Computed values

[r2SCAN+rVV10] LiF(100) surface, ligand transfer F* + CF3COOH → CF3COO* + HF, which hands CF3COO to a top Li atom (originally bonded to 5 F), in-plane supercell area: 1.18 nm2 (remark: this method missed its lab check on barriers; a lower path may exist; no saddle was found; the barrier may be largely the molecule's release from another site; the ligand ends on another atom): intrinsic barrier from the adsorbed state = 0.97 eV
[r2SCAN-D4//ωB97X-D3(BJ)] the gas-phase protolysis TiF4 + CH3C(O)OH → Ti(CH3C(O)O)F3 + HF (remark: the same calculation in ωB97M-V missed its lab check on activation energies; the saddle lies below the separated products): activation enthalpy at 298 K relative to the separated reactants on the singlet surface = 8.6 kJ mol⁻¹
[r2SCAN+rVV10] amorphous GeO2, reaction Ge-O + CH3OH → Ge-OCH3 + H-O of one molecule with one Ge-O bond, at one 1.77 Å bond picked for a low transition state, with the attacked Ge bonded to 4 O, and the leaving O to 2 Ge at an angle of 124° to the bond, in the product (remark: a learned potential made the glass): atoms-in-molecules (AIM) charge on the Ge undergoing attack = 2.49 e, Bader charge of the leaving oxygen = -1.25 e, QTAIM charge of the molecule's O atom = -1.18 e, atoms-in-molecules (AIM) net charge of the transferred hydrogen = 0.66 e
[PBEsol ΔSCF on r2SCAN+rVV10 geometries] Cu(111) (clean surface), C atom (in C11H10Co2O5; bonded to H, C and 2 Co) of the adsorbed product of the step CCTBA → CO* + C11H10Co2O5* (CCTBA dissociates at its Co-C bond), surface coverage 1.14 nm⁻² (remark: not checked against measurements; the product may have lower forms): core-level C 1s binding-energy shift (relative to C bonded to H, C and 2 Co in gaseous CCTBA, after adding the adsorbate-free surface's work function) = -1.50 eV
[RPBE] a 4-atom Nb cluster on Co(0001), unreacted with the surface (remark: the same calculation in r2SCAN+rVV10 missed its lab check): ΔE(upright or heaped − flat-lying) = 0.51 eV
[r2SCAN+rVV10//rev-vdW-DF2] Ni(CH2CHCH2)2 adsorbed at 7.6 H nm⁻² precoverage on the Ni-terminated δ-Ni2Si(100) surface (axes b<a<c), periodic surface cell of 1.05 square nanometres (remark: the same calculation in rev-vdW-DF2 missed its lab check on clean surfaces; it binds differently on the clean surface): ΔE_ads relative to the clean surface (positive = weaker adsorption) = 0.76 eV
[TASK on r2SCAN geometries] cubic SrTiO3 (Pm-3m) with H on 2.08% of the O sites (1.0×10²¹ cm⁻³), periodic array of neutral dopants, at the undoped r2SCAN lattice, no spin-orbit coupling (remark: not checked against measurements): ratio of free-electron concentration to dopant concentration = 1
[DFT-r2SCAN] amorphous indium gallium oxide with an atomic In:Ga ratio of 1:1, Ga atom (with a share of the trapped electrons; neighbours O at 1.90, 1.93 and 1.93 Å; nearest metal Ga at 2.66 Å; 1.64 Å from the defect) at an O vacancy (charge 0; the missing O was bonded to 3 Ga; nearest metals Ga at 1.5 Å, Ga at 1.6 Å, Ga at 2.4 Å, In at 3.4 Å and Ga at 3.4 Å) (remark: such values missed their lab check; a learned potential made the glass): ⁷¹Ga NMR quadrupolar coupling parameter C_Q = -16.3 MHz, asymmetry parameter η of the electric field gradient tensor = 0.52
[LAK with a full core hole on r2SCAN geometries] amorphous gallium zinc oxide with an atomic Ga:Zn ratio of 1:1, O atom (of a hydroxyl; neighbours Ga at 1.88 Å (which has 4 O), Ga at 1.90 Å (4 O); H at 1.003 Å; 1.0 Å from the defect) at interstitial H (charge +1; as a hydroxyl; nearest metals Ga at 2.4 Å, Ga at 2.5 Å, Zn at 2.8 Å, Zn at 2.8 Å and Ga at 3.0 Å), 1 eV broadening, energies calibrated against the measured ZnO peak (remark: not checked against measurements; a learned potential made the glass): O K-edge XAS cross section at the maximum of the sole peak = 1.44 Mb
[r2SCAN+rVV10] Si0.5Ge0.5(100)-p(2×2) (clean, asymmetric-dimer model), surface Ge atom (bonded to 2 Si and Ge, and to C of the adsorbate; 0.5 Å below the adsorbate-free surface's top heavy atom) beside intact adsorbed acetylacetone (enol), surface coverage 0.82 nm⁻² (remark: one random arrangement of the alloy): minimum bond distance r_min(Ge–Si) = 2.40 Å, longest Ge–Si bond length = 2.42 Å, d_Ge-Ge = 2.44 Å, Ge–C bond length to the adsorbate = 2.04 Å
[optB88-vdW on rev-vdW-DF2 geometries] bare RuAl(110) surface, ordered monolayer of the alcohol C10H5F17O (R-OH → RO* + ½ H2, R = 1H,1H,2H,2H-perfluorodecyl), packing density 2.66 molecules/nm², 1 per supercell (remark: not checked against measurements; r2SCAN+rVV10's magnetism here may be an artefact; noisy by about 0.05 eV): work function of the bare surface = 4.91 eV
[DFT-r2SCAN] amorphous Ga-Zn oxide (Ga:Zn = 5:1), Ga atom (bonded to 5 O; 2.18 Å from the defect) at an O vacancy holding one H (charge +1; as H on metal; the missing O was bonded to 2 Ga and 1 Zn; nearest metals Ga at 1.8 Å, Ga at 2.2 Å, Zn at 2.4 Å, Ga at 2.9 Å and Ga at 3.1 Å) (remark: such values missed their lab check; a learned potential made the glass): ⁷¹Ga NMR quadrupolar coupling parameter C_Q = 24.8 MHz, asymmetry parameter η of the electric field gradient tensor = 0.64
[DFT-HSE06] an Al vacancy near the interface of pseudomorphic Al0.5Ga0.5N on GaN(0001), 1.6 Å into the Al0.5Ga0.5N from interface 1, the Ga face, (0001), of GaN against Al0.5Ga0.5N, at a site bonded to 4 N (remark: one site in one model; the defect moves or rebonds away from this site; this method missed its lab check): Fermi-contact term A_iso for N-14, atom of highest spin density, q = +2 = 54.0 MHz
[transition-state theory on r2SCAN+rVV10] hydroxylated α-cristobalite SiO2(101) (single silanols, 4.9 OH/nm²), reaction O-Zr(NEtMe)3* + H2S → O-Zr(NEtMe)2(SH)* + HNEtMe (co-reactant's ligand exchange; following O-H* + Zr(NEtMe)4 → O-Zr(NEtMe)3* + HNEtMe; the grafted Zr is bonded to one O and one OH of the surface), computational cell spanning 1.63 nm^2 (remark: this method missed its lab check on barriers): log10 k (s⁻¹) from an intermediate, T = 100 °C = 4.9, log10 k (s⁻¹) from an intermediate, T = 200 °C = 6.0, log10 k (s⁻¹) from an intermediate, T = 300 °C = 6.8, log10 k (s⁻¹) from an intermediate, T = 400 °C = 7.3
[DFT-PBEsol] hydroxylated m-HfO2(-111) surface (OH coverage: 2.3 nm⁻² terminal, 2.3 nm⁻² bridging), band of the bend of OH bonded to two Hf (the lower in wavenumber of 2 such; 2 modes per cell) at the reacting site before the step O-H* + SiH3(NSi2H6) → O-SiH3* + disilazane, slab model with a cell area of 1.3 nm² (remark: such values missed their lab check in r2SCAN+rVV10): intensity-weighted centroid of the harmonic frequencies = 1015 cm⁻¹
[PBEsol on HSE06 geometries] HfZrO4 [Pc], La on Zr's site next to W on Hf's site, polar orthorhombic phase, Hf and Zr in alternate (001) planes, charge -3, spin 1, about C1 symmetry, nucleus: Zr with 7 O at 2.06 to 2.22 Å, 3.46 Å from the atom with the most spin (remark: hardly checked against measurements for such a metal; the isotropic part is numerically unsure by about 3 MHz; the isotropic part lacks core polarization): a_iso(⁹¹Zr) = -8.95 MHz
[r2SCAN on HSE06 geometries] monoclinic ZrO2, complex formed by Ta at the Zr position and N at the O position, charge -1, spin 1/2, on the O site with 4 Zr at a mean 2.21 Å, about C1 symmetry, nucleus: Zr with 6 O at 2.07 to 2.32 Å and 1 N at 2.19 Å, 3.26 Å from the atom with the most spin (remark: hardly checked against measurements for such a metal; the isotropic part is numerically unsure by about 3 MHz; the isotropic part lacks core polarization; in a test radical the isotropic part was over 25% off the all-electron value): a_iso(⁹¹Zr) = 15.5 MHz
[DFT-HSE06] 1T-HfS2 [P-3m1], interstitial Au atom (remark: a lower state may be missing; a charge may not be stable; this method missed its lab check on levels): ZPL energy for electron capture by the +2 charge state = 1.41 eV, Franck–Condon shift for electron capture at charge +2 = 0.41 eV, average vibrational quantum for electron capture by a centre of charge +2 = 31 meV, classical barrier for nonradiative electron capture in the +2 charge state = 0.62 eV, free-to-bound emission peak (radiative electron capture, initial q = +2) = 1.00 eV, luminescence band width at 300 K for capture of an electron by the defect with charge +2 = 0.36 eV
[r2SCAN on HSE06 geometries] zinc-blende GaP, complex formed by a P vacancy defect and Mg at the Ga position, charge +1, spin 1/2, about C3v symmetry, nucleus: P with 4 Ga at 2.36 to 2.37 Å, 5.78 Å from the atom with the most spin, mean of 3 alike (remark: this charge is never the stable one; the isotropic part lacks core polarization): ³¹P isotropic hyperfine interaction a_iso = 10.8 MHz, dipolar ³¹P hyperfine coupling T (A∥ = A_iso + 2T) = 3.09 MHz
[DFT-r2SCAN] InGaZnO4 [P2/m], N on O's site next to a vacancy of Zn, with its cations ordered, on the O site with 2 Ga + 2 Zn neighbours at a mean 1.99 Å, net spin 1 μB at charge +2 and 2 μB at charge +1, in a metastable form at charge +2 (remark: the same atoms are lower as another defect; such barriers missed their lab check, and real ones can be far lower): classical thermal barrier for electron capture from the 1D configuration-coordinate model, starting charge state +2 = 0.00 eV, classical hole trapping barrier from configuration-coordinate potential energy curves, defect charge +1 before capture = 0.15 eV
[transition-state theory with Eckart tunneling on ωB97M-V//ωB97X-D3(BJ)] Rh(Me-amd)(CO)2(g) + F(g) → Rh(CH3NC(CH3)NCH2)(CO)2(g) + HF(g), Me-amd: N,N'-dimethylacetamidinate (remark: not checked against measurements; in ωB97M-V at 300 °C it's limited by collisions, so only an upper bound; a lower saddle may exist; overstated, as the saddle lies below the reactants): log₁₀ reaction probability per collision (100 °C, high-pressure limit) = 0.0, log₁₀ reaction probability per collision (200 °C, high-pressure limit) = 0.0, log₁₀ reaction probability per collision (300 °C, high-pressure limit) = 0.0, log₁₀ reaction probability per collision (400 °C, high-pressure limit) = 0.0
[a collision-limit estimate on PBE0-D3(BJ)] gas-phase reaction NbCl5(PH3) → NbCl5 + PH3 (remark: not checked against measurements): upper-limit estimate of log10(k∞ / s⁻¹) at T = 200 °C = 10.5, upper-limit estimate of log10(k∞ / s⁻¹) at T = 300 °C = 11.6, upper-limit estimate of log10(k∞ / s⁻¹) at T = 400 °C = 12.4
[DFT-PBEsol] Al-for-Si substitution at the coincidence interface of Ti(0001) on tetragonal MoSi2(110), one solute atom per 0.71 nm², with Ti strained 2.8% and 2.5% to fit a 4:9 surface-cell match at 0.1° rotation (remark: the same calculation in r2SCAN missed its lab check; an idealized interface, with no sites tried inside the Ti; a lower structure may exist; the conductor would break within itself first): Rice-Wang embrittlement energy per solute atom, signed negative for embrittlers and positive for cohesion enhancers, solute ending up on the MoSi2 fracture surface = -0.50 eV
[r2SCAN+rVV10] short-circuited TiN(111)/wz-Al0.67Sc0.33N(0001)/TiN(111) heterostructure with each electrode terminated by its Ti plane, 8 cation planes thick, ordered alloy with zigzag chains of the rarer cation, rock-salt TiN strained to fit the film, abrupt single-domain model, with Pt in place of the metal of the electrode's first plane at its top interface, polarized away from the top interface, planes counted from the interface that the polarization points away from (remark: not checked against measurements; the electrode is strained by up to 5.6%; an electrode reconstructed): Fermi-level density of states of cation layer 1 = 0.0093 per eV per cation, Fermi-level density of states of cation layer 2 = 0.0012 per eV per cation, Fermi-level density of states of cation layer 3 = 0.00015 per eV per cation, Fermi-level density of states of cation layer 4 = 8.2e-05 per eV per cation, Fermi-level density of states of cation layer 5 = 0.00044 per eV per cation, Fermi-level density of states of cation layer 6 = 0.0016 per eV per cation